cubic caesium manganese chloride (space group Pm3̄m)
functional: r2SCAN meta-GGA
heat of formation: -1.94 eV atom⁻¹
measured: CsMnCl3 (CsMnCl3-I, rhombohedral, R-3m): formation enthalpy -228.8 kcal/mol (298 K, solution calorimetry)

Pd4AuCuSn4 (space group Pm)
functional: r2SCAN meta-GGA
heat of formation: -0.33 eV atom⁻¹

orthorhombic In₃Sc₄Se (space group Cmmm)
functional: DFT (PBEsol)
heat of formation: -0.61 eV atom⁻¹

Hf3Nb3Ge2Si (space group P-62m)
functional: DFT-LDA
heat of formation: -0.54 eV atom⁻¹

trigonal MoTa₂SiC₄ (space group P3m1)
functional: DFT (PBEsol)
heat of formation: 0.18 eV atom⁻¹

tetragonal AlIr₄Ti₅ (space group P4/mmm)
functional: r2SCAN+rVV10
heat of formation: -0.77 eV atom⁻¹

L12-ordered CuAu₃
functional: r2SCAN meta-GGA
heat of formation: -0.02 eV atom⁻¹
measured: CuAu3 (phase not stated): formation enthalpy -16.1 kJ/mol, or -0.0417 eV/atom (298 K)

tetragonal Ru₂ZrN (space group P4/nmm)
functional: vdW-DF2
heat of formation: -0.66 eV atom⁻¹

orthorhombic AlGa₃NP₃ (space group Pmm2)
functional: r2SCAN+rVV10
remark: doubtful: it includes the strain energy of another functional's geometry
heat of formation: -0.54 eV atom⁻¹

Hg3S2Se (space group P-4m2), P-4m2 order with 22% unlike pairs
functional: r2SCAN meta-GGA
heat of formation: -0.21 eV atom⁻¹

Mg2AgF5 (space group Cmcm)
functional: DFT (PBEsol)
heat of formation: -2.82 eV atom⁻¹

monoclinic SnRh (space group C2/m)
functional: RPA@r2SCAN
heat of formation: -0.48 eV atom⁻¹

rhombohedral AgMgCl₃ (space group R3̄)
functional: HSE06 hybrid DFT
heat of formation: -1.42 eV atom⁻¹

tetragonal Pb₂Co₂Ir₂ZrHf (space group P4̄m2)
functional: r2SCAN meta-GGA
remark: doubtful: it relaxed to a cell whose proportions differ from the given one's by over 8%
heat of formation: -0.28 eV atom⁻¹

monoclinic Ag₃W₅ (space group C2/m)
functional: DFT-LDA
remark: doubtful: it includes the strain energy of another functional's geometry
heat of formation: 0.63 eV atom⁻¹

KIBr2 (space group R-3m)
functional: SCAN
remark: doubtful: it includes the strain energy of another functional's geometry
heat of formation: -1.18 eV atom⁻¹

rhombohedral Be₄HgSSe₄ (space group R3m)
functional: r2SCAN meta-GGA
heat of formation: -0.75 eV atom⁻¹

hexagonal Ni₂Ir₃La (space group P6/mmm)
functional: LAK
remark: doubtful: it includes the strain energy of another functional's geometry
heat of formation: -0.47 eV atom⁻¹

hexagonal Sr₃Sb₂P (space group P6̄2m)
functional: DFT-LDA
remark: doubtful: it includes the strain energy of another functional's geometry
heat of formation: -1.01 eV atom⁻¹

tetragonal AgVHf (space group P4/nmm)
functional: HSE06 hybrid DFT
heat of formation: 0.01 eV atom⁻¹

rhombohedral La₄Ba₃O₉ (space group R3)
functional: DFT (PBEsol)
heat of formation: -3.15 eV atom⁻¹

Ga6Al2N5Sb3 (space group R3m)
functional: r2SCAN meta-GGA
heat of formation: -0.26 eV atom⁻¹

monoclinic MoBa₃O₆ (space group C2/m)
functional: DFT (PBEsol)
heat of formation: -2.68 eV atom⁻¹

rhombohedral Sb₃Se₄ (space group R3̄m)
functional: rev-vdW-DF2
heat of formation: -0.20 eV atom⁻¹

orthorhombic AlWS₄ (space group Cmmm)
functional: r2SCAN meta-GGA
heat of formation: -0.67 eV atom⁻¹

BaPtGe2 (space group R-3m)
functional: r2SCAN meta-GGA
heat of formation: -0.76 eV atom⁻¹

LiLa2AgO2S2 (space group P-4m2)
functional: DFT (PBEsol)
heat of formation: -2.32 eV atom⁻¹

MnFe6Ni7 (space group P4/mmm)
functional: DFT (PBEsol)
heat of formation: -0.03 eV atom⁻¹

monoclinic GaHg₂CuSe₃S (space group Cc)
functional: DFT (PBEsol)
heat of formation: -0.35 eV atom⁻¹

TiV3W8 (space group P-4m2)
functional: PET-OMat-S (machine-learned potential)
heat of formation: 0.34 eV atom⁻¹

Al3Cu4 (space group I4/mmm)
functional: DFT-LDA
heat of formation: -0.18 eV atom⁻¹

monoclinic InCuCoSb (space group P2/m)
functional: mBEEF
remark: doubtful: it includes the strain energy of another functional's geometry
heat of formation: -0.02 eV atom⁻¹